Simulation summary

- MgAl2O4 spinel (space group Fd-3m), Li on Mg's site: HSE06 (remark: a lower state may be missing; a charge may not be stable; the carriers may be the host's own; a further charge may be stable; not checked against measurements) highest stable defect charge state 1 e
- amorphous InGaZnO4 of low density (5.24 g/cm³), Zn atom (bonded to 4 O; 3.74 Å from the defect) at an O vacancy (charge 0; the missing O was bonded to 1 In, 1 Ga and 1 Zn; nearest metals In at 1.4 Å, Ga at 1.4 Å, Zn at 2.6 Å, Zn at 3.4 Å and Zn at 3.5 Å): r2SCAN (remark: not checked against measurements; a learned potential made the glass; with the core hole its sign may differ) initial-state chemical shift of the Zn 1s binding energy from its mean in the defect-free film 0.18 eV, change in the atom's initial-state Zn 1s binding energy on introducing the defect -0.06 eV
- transfer of a single fluorine atom from adsorbed Al(N(CH$_{3}$)$_{2}$)F$_{2}$ to the aluminum-terminated RuAl(100) surface leaving adsorbed Al(N(CH$_{3}$)$_{2}$)F: harmonic transition-state theory on optB88-vdW//rev-vdW-DF2 (remark: the same calculation in rev-vdW-DF2 missed its lab check on barriers) lg(k$_{fwd}$/s⁻¹) at 200 °C 1.5, lg(k$_{fwd}$/s⁻¹) at 300 °C 3.5, lg(k$_{fwd}$/s⁻¹) at 400 °C 4.8, log10 k$_{b}$ (s⁻¹ per site, unit coverages) at 300 °C 8.8, reactive sticking coefficient at 300 °C (log10) 0.0
- OH⁺ + P + 2e⁻ fragmentation channel of gas-phase P(OH) under electron ionization: B2GP-PLYP-D3(BJ)//ωB97X-D3(BJ) (remark: not checked against measurements) reaction threshold energy from thermochemistry at 0 K 16.63 eV
- ZrB$_{2}$ (zirconium diboride) (space group P6/mmm), AlB$_{2}$ structure, sheared on the (11$\bar{2}$0) plane in the [0001] direction, all other stresses zero: r2SCAN (remark: past the first instability in r2SCAN) stiffness of the softest long-wavelength acoustic mode at a shear strain of 24.5% 57.3 GPa
- In-Ga-Zn oxide (amorphous, 1:1:2 metal atomic ratio), O atom (bonded to 1 In, 1 Ga and 2 Zn at 1.91 to 2.21 Å), quenched, defect-free, sample ID 1: r2SCAN with semicore states (remark: such values missed their lab check; a learned potential made the glass; the sign means little, as η is near 1) NQCC C_Q for ¹⁷O -2.03 MHz
- Cr23C6-type Co$_{23}$B$_{6}$: optB88-vdW//rev-vdW-DF2 (remark: not checked against measurements; a lower electronic state may exist) formation energy per atom -0.13 eV atom⁻¹
- an isolated pair of neutral P and Ir atoms, lowest electronic state found, relative to the separate atoms: scalar-relativistic ωB97M-V (remark: not checked against measurements) interaction energy ΔE$_{int}$ at 0.25 Å 10679.2 eV, interaction energy ΔE$_{int}$ at 0.3 Å 6821.6 eV, interaction energy ΔE$_{int}$ at 0.35 Å 4577.5 eV, interaction energy ΔE$_{int}$ at 0.4 Å 3178.8 eV, interaction energy ΔE$_{int}$ at 0.45 Å 2251.3 eV, interaction energy ΔE$_{int}$ at 0.5 Å 1622.4 eV
- methylated amorphous SiO2 (a model of SiOCH), with 2.8 Si-CH3 and 1.4 OH per nm², carrying the product of C-H* + RuO4 → C-(RuO4·H)*, reaction RuO2(OH)(μ-O)* + H2 → (RuO2(OH)(μ-O)·H2)* (with its H-H bond parted), 1.45 nm² supercell, gas pressure 10 Pa: transition-state theory on rev-vdW-DF2//r2SCAN+rVV10 (remark: not checked against measurements; a higher saddle may lie on the way; a spin crossing wasn't calculated; one patch of a glass that a learned potential made; the path was followed in a higher electronic state; the slab may have a lower form; with estimated vibrations) log10 of net reaction events per site per second at 150 °C, disregarding competing reactions -12.9, log10 of net reaction events per site per second at 250 °C, disregarding competing reactions -9.9, log10 of net reaction events per site per second at 350 °C, disregarding competing reactions -7.9, log10 of net reaction events per site per second at 450 °C, disregarding competing reactions -6.5
- otherwise H-saturated Ge(110), reaction GeH4(g) → GeH3* + H* (dissociative adsorption) at two bonded surface atoms (bare Ge and bare Ge), 1.36 nm² surface cell: r2SCAN+rVV10 d_Ge-Ge (new bond, final state) 2.43 Å, H-Ge bond length of the newly formed bond in the product 1.54 Å
- hydrogen-terminated 4H-SiC(000$\bar{1}$) surface, neutral S atom on C's site, 0.98 nm² supercell: HSE06-D3(BJ)//r2SCAN+rVV10 (remark: a state is metallic, and so sensitive to the k-mesh; its electronic state is in doubt; its k-points omit Γ, so the gap may be too wide) calculated gap of the thin slab with its surface states (with S in the top atomic layer, without that site's H) 0.00 eV
- amorphous Al$_{2}$O$_{3}$ with 7.2×10¹⁴ OH/cm², reaction MoCl5 → MoCl4* + Cl* at a full inhibitor layer of dichlorodimethylsilane (bound by SiMe2Cl2 + H* → SiC2H6Cl* + HCl; 3.6 per nm²), less one molecule per cell,, 1.11 nm² supercell: r2SCAN+rVV10 (remark: not checked against measurements; one patch of a glass that a learned potential made; the slab has a lower form) E$_{TS}$ − E(separated reactants) 0.60 eV, activation energy E$_{a}$ referenced to the adsorbed state 1.25 eV, transition-state energy difference between the inhibited and uninhibited surfaces (inhibited − uninhibited, each at its best site) 2.37 eV
- an O vacancy holding two H in amorphous In-Ga oxide (In:Ga = 1:2), mean over sites: DD-PBE0 (remark: a learned potential made the glass; not checked against measurements) vacancy-filling energy per H relative to H$_{2}$ gas, with charge 0 empty and 0 filled and the Fermi energy at the conduction-band minimum (negative if favorable) 0.10 eV, vacancy-filling energy per H relative to H$_{2}$ gas, with charge +2 empty and 0 filled and the Fermi energy at the conduction-band minimum (negative if favorable) -0.39 eV
- gaseous PGMEA, name: 1-methoxy-2-propyl acetate: ωB97X-D3(BJ) ZPVE 4.913 eV
- Mo (110), bare, reaction MoCl5 → MoCl4* + Cl* at a full inhibitor layer of trimethoxy(phenyl)silane (bound by SiPh(OMe)3 → SiC9H13O3* + ½ H2; 1.3 per nm²), 1.54 nm² supercell: r2SCAN+rVV10 (remark: not checked against measurements; other bonds change too) reaction energy from the separated reactants to the adsorbed products -6.38 eV
- the gas-phase dissociation FeCp(CO) → FeCp + CO: PBE0-D3(BJ)//ωB97X-D3(BJ) (remark: not checked against measurements; a ground state's spin is unsure) BDE(0 K) 1.81 eV
- bare Si(001)-2×1, band of the antisymmetric N-H stretch of NH2 bonded to Si (one mode per cell) at the reacting site after the step NH3(g) → NH2* + H* (at the two atoms of one dimer (bare Si and bare Si)), cell area 2.4 nm²: PBEsol (remark: the product may have lower forms) harmonic frequency 3529 cm^-1
- Si$_{0.5}$Ge$_{0.5}$(100)-(2×1) with H-capped dimers (one H per dimer atom) and adsorbed CF$_{3}$, coverage 0.82 per nm², reacted: CHF3 (with H from the surface, unbound): HSE06-D3//r2SCAN+rVV10 (remark: not checked against measurements; one random arrangement of the alloy; other products may be lower) adsorption energy of the reacted state relative to the gas-phase molecule (negative if exothermic) -1.71 eV
- VSi$_{2}$ (vanadium disilicide) (space group P6$_{2}$22), O$_\text{i}$ center: r2SCAN (remark: not checked against measurements) formation energy relative to the most stable O site in the extreme V-rich limit, where a native defect has zero formation energy 0.51 eV, formation energy relative to the most stable O site in the extreme Si-rich limit, where a native defect has zero formation energy 1.81 eV, E$_{f}$ − E$_{f}$,min for O sites at mid-range chemical potentials 0.05 eV
- Y-Pt-In compound YPtIn (space group P$\bar{6}$2m), relaxed using the r2SCAN functional: LAK resistivity–mean free path product for transport along a, constant-λ approximation 21.1 ×10⁻¹⁶ Ω m², ρλ along the c axis at constant λ 9.43 ×10⁻¹⁶ Ω m², ρ×λ figure of merit (constant mean free path, from the isotropic average of the conductivity tensor) 14.9 ×10⁻¹⁶ Ω m²
- amorphous Ta$_{2}$O$_{5}$ with 4.7×10¹⁴ OH/cm², reaction O-H* + HfCp(OMe)3 → O-Hf(C5H5)(OMe)2* + MeOH (HfCp(OMe)3 = (cyclopentadienyl)trimethoxohafnium), 1.27 nm² supercell: r2SCAN+rVV10 (remark: one patch of a glass that a learned potential made; the slab has a lower form) H–O separation at the saddle point for the bond that forms 1.23 Å, Hf–O separation at the saddle point for the bond that forms 2.16 Å, O–H separation at the saddle point for the bond that breaks 1.18 Å, Hf–O separation at the saddle point for the bond that breaks 2.10 Å, lower bound on the imaginary frequency along the reaction coordinate at the transition state 897 cm^-1
- the gas-phase ion-pair formation e⁻ + EtCOOH → CH3CH2CO2⁺ (rearranged) + H⁻ + e⁻, parent molecule: propionic acid: ωB97M-V//ωB97X-D3(BJ) (remark: not checked against measurements) reaction threshold energy from thermochemistry at 0 K 10.85 eV
- a-MoO$_{3}$ surface (4.1 OH nm⁻²) representing the native oxide of molybdenum, reaction Ru(chd)(CO)3 → Ru(chd)(CO)2* + CO (Ru(chd)(CO)3 = tricarbonyl(1,3-cyclohexadiene)ruthenium), 1.46 nm² supercell: rev-vdW-DF2//r2SCAN+rVV10 (remark: r2SCAN+rVV10 missed its lab check on barriers; an electron probably moves on adsorption; from a constrained structure, not a true saddle; one patch of a glass that a learned potential made) activation energy E$_{a}$ referenced to the adsorbed state 1.05 eV
- Pt (platinum) (space group Fm$\bar{3}$m), unsupported (111) film with a thickness of 4.07 nm, made, d = 18 ML, current parallel to [10$\bar{1}$], T = 300 K: RPBE on rescaled PBEsol geometries (remark: not checked against measurements) conductance per unit width in the ballistic limit 93.8 G₀/nm, area-normalized ballistic conductance 1.75 ×10¹⁵ S/m², specific ballistic conductance (G/A) divided by its bulk value 0.872, electrical conductivity normalized to the bulk value for the same constant relaxation time 0.714